OH-terminated amorphous SiO$_{2}$ (4.1 OH nm⁻²), band of the symmetric Si-O stretch of O bonded to two Si (mixed with the rock of CH3 bonded to Si; motion of the slab's own bonds; 2 modes per cell) at the reacting site after the step O-H* + O-SiMe2(NMe2)* → (O)2SiMe2* + HNMe2 (earlier: SiMe2(NMe2)2 binds at O-H and loses NMe2 as HNMe2), cell area 1.5 nm² | GGA-PBEsol (remark: such values missed their lab check in r2SCAN+rVV10; one small patch, and a learned potential made the glass; the product may have lower forms; less sure, as it couples to atoms that were held) | ω$_{harm}$ (intensity-weighted mean): 728 cm-1